DFT results

Crystal; Space group; Case; Functional; Remark; Result
gaseous SnF2Br⁺; -; singlet, cation of: bromodifluorotin; ωB97X-D3(BJ); -; "harm. freq. (mode 1/6, ascending) 98 1/cm; harm. freq. (mode 2/6, ascending) 134 1/cm; harm. freq. (mode 3/6, ascending) 168 1/cm; harm. freq. (mode 4/6, ascending) 323 1/cm; harm. freq. (mode 5/6, ascending) 725 1/cm; harm. freq. (mode 6/6, ascending) 738 1/cm"
alpha-Al2O3; R-3c, #167; O self-interstitial paired with a substitutional C impurity at the Al site (O_i–C_Al), most favourable atomic arrangement for each defect charge; DFT-HSE06; not checked against measurements; "ΔE_form at ε_vol = -1.5% (hydrostatic), q = -3, EF at VBM 547 meV; ΔE_form at ε_vol = +1.5% (hydrostatic), q = -3, EF at VBM -552 meV; formation enthalpy change of the defect in charge state -3 with -2% equibiaxial strain in the (001) plane, Fermi energy at the valence-band edge 780 meV; formation enthalpy change of the defect in charge state -3 with +2% equibiaxial strain in the (001) plane, Fermi energy at the valence-band edge -1566 meV; change in defect formation energy at -1% strain under uniaxial stress along [100] for charge state -3, most favorable orientation, Fermi level at the VBM 65 meV; change in defect formation energy at +1% strain under uniaxial stress along [100] for charge state -3, most favorable orientation, Fermi level at the VBM -322 meV"
CCHCH2CHCCCH2CO(a) → CH2CCCHCH2CHC(a) + CO(a) on the iridium (111) surface; -; -; harmonic transition-state theory on optB88-vdW//rev-vdW-DF2; the same calculation in rev-vdW-DF2 missed its lab check on barriers; "log10 of the forward rate constant in s⁻¹ at 200 °C 6.0; log10 of the forward rate constant in s⁻¹ at 300 °C 7.4; log10 of the forward rate constant in s⁻¹ at 400 °C 8.4; lg(k_rev/s⁻¹) at 300 °C, site-normalised, unit coverages 1.9"
rutile TiO2 with 1 Ti replaced by Sr and 1 oxygen vacancy in a supercell of 16 formula units; -; most stable of the configurations tested, unstressed, monoclinic Cm; r2SCAN+rVV10; "not checked against measurements; the rutile cell is partly reconstructed; the rutile cell can't hold a distortion that may lower it"; calculated Eg 2.39 eV
[Ti(C4H4O6)(OH)2(H2O)2]⁰(aq); -; "distorted octahedral, singlet, ligand bound by 1 alcohol O and 1 carboxyl O, protonated at alcohol O and carboxyl O; ligand, in any protonation state: L-tartrate"; B3LYP-D4/C-PCM with no outer waters; -; highest harmonic vibrational frequency 3814 1/cm
amorphous phase of In-Ga-Zn-O with 1:1:2 cation stoichiometry; -; "O vacancy (charge +1; the missing O was bonded to 1 In, 1 Ga and 1 Zn; nearest metals Ga at 1.6 Å, In at 2.0 Å, Zn at 2.4 Å, Zn at 3.2 Å and Zn at 3.3 Å)"; DFT-r2SCAN; "not checked against measurements; a learned potential made the glass; this form is never the stable one in HSE06"; "standard deviation of the full EPR spectrum due to In, Ga and H hyperfine splittings 102.5 mT; residual In, Ga and H hyperfine-induced ESR width without the dominant nucleus (SD of the full spectrum about its centre) 69.2 mT; participation ratio (PR) of the spin density as a fraction of a roughly 160-atom cell 0.042"
gas-phase reaction InMe2(OSiH3) → InMe(OSiH3) + Me; -; -; a collision-limit estimate on PBE0-D3(BJ); not checked against measurements; "log10 of the upper-bound first-order rate constant (s⁻¹) in the high-pressure limit at 200 °C -9.8; log10 of the upper-bound first-order rate constant (s⁻¹) in the high-pressure limit at 300 °C -4.9; log10 of the upper-bound first-order rate constant (s⁻¹) in the high-pressure limit at 400 °C -1.5"
gas-phase dissociative electron attachment e⁻ + InHEt → InEt + H⁻; -; -; CCSD(T)//ωB97X-D3(BJ); not checked against measurements; thermochemical reaction threshold ΔE(0 K) 0.66 eV